Calculations on TcCo2In4 [P4/mmm] with DFT-r2SCAN yield a formation energy from the elements of 0.1 eV per atom.

Calculations on Al4SiO8 [P-1] with DFT-HSE06 yield a calculated min. direct gap of 6.43 eV. As measured, Al4SiO8 (mullite, Pbam) has a band gap of 7.7 eV (single crystal, electron energy loss).

Calculations on the ScMo2O6 (20-1) surface [P21/c] with DFT-r2SCAN yield an E_surf of 1.4 J m⁻².

Calculations on BaLa2ZnO5 [I4/mcm] with DFT-HSE06 (remark: without LO-TO splitting) yield a highest phonon wavenumber at q = 0 (without LO–TO splitting) of 630 cm^-1.

Calculations on ScHf3N4 [Pm-3m] with G₀W₀@r2SCAN yield a G0W0 electron lifetime at 2 eV of 6.9 fs, a λ_IMFP of electrons at an energy of 2 eV (G0W0) of 6.0 nm, a λ_IMFP of electrons at an energy of 5 eV (G0W0) of 1.1 nm, a τ_h at 2 eV (G₀W₀) of 6.9 fs and a hole IMFP at 2 eV (G0W0) of 6.56 nm.

Calculations on AuAsO4 [C2/c] (temperature: 300, mass of: O, mass: 64.0) with Boltzmann equation in the hybrid HSE06, with O's mass set to 64 yield an orientationally averaged κ_ph at T = 300 K from the BTE with HSE06 force constants and an artificial mass for one element of 5.21 W/m-K, a κ_L along the highest-κ_L direction with one element's mass modified (BTE, HSE06, 300 K) of 7.53 W/m-K, a phonon thermal conductivity κ_ph in the lowest-κ direction at 300 K, from the Boltzmann equation with the HSE06 hybrid functional and a modified mass for one element of 3.00 W/m-K, a lattice thermal conductivity anisotropy ratio κ_max/κ_min at 300 K (BTE, HSE06, one element's mass changed) of 2.51, a mean lattice thermal conductivity κ_l at 300 K from HSE06 Boltzmann transport, with all elements monoisotopic and one assigned a different mass of 5.21 W/m-K and a mean frequency-normalised phonon broadening at 300 K from HSE06 Boltzmann transport with one element's atomic mass artificially changed of 1.36 %.

Calculations on LaZnPO [P4/nmm] with r2SCAN's bands fitted to HSE06's (with spin-orbit coupling) yield a HSE06+SOC band gap of the bands used of 1.37 eV.

Calculations on Ho7S8 [Fm-3m] with DFT-r2SCAN yield a ξ_clean (r²SCAN) of 2495 nm, a London magnetic penetration depth of the defect-free crystal from r2SCAN of 50 nm, a r2SCAN-calculated λ × mean-squared phonon energy of 145 meV² and a logarithmically averaged phonon energy ħω_log of 14.0 meV.

With DFT-r2SCAN, we obtain for La2MnPd9 [P4/mmm] a cell volume per atom of 17 Å^3/atom.

Calculations on AgMgInSe3 [Cm] with r2SCAN+rVV10 yield a net magnetic moment μ of 0.0 μB/atom.

Calculations on YPd5As [P4/mmm] with DFT-r2SCAN yield a net magnetic moment μ of 0.0 μB/atom.

With Boltzmann equation in r2SCAN, we obtain for Sn5Te6 [C2/m] (temperature: 300) (remark: without scattering by electrons; metallic, and in good metals electrons carry most of the heat; the lattice part leaves out scattering by electrons, so may be too high) an average lattice thermal conductivity at 300 K (r2SCAN) of 1.11 W/m-K, a lattice thermal conductivity along the least conductive direction at 300 K (BTE, r2SCAN) of 0.92 W/m-K and a κ_ph anisotropy ratio (max/min, 300 K, r2SCAN-BTE) of 1.53.

With DFT-r2SCAN, we obtain for Sr4PtO6 [R-3c] a formation energy from the elements of -2.5 eV per atom.

With r2SCAN+rVV10, we obtain for the SrW4O12 (411) surface [Im-3m] an E_surf of 1.4 J m⁻².

With r2SCAN+U, we obtain for the Ba2Sr6MnTi7O24 (110) surface [Cmm2] an E_surf of 1.2 J m⁻².

Calculations on the CsCl-type ZrZn (100) surface with r2SCAN+rVV10 yield an E_surf of 2.2 J m⁻².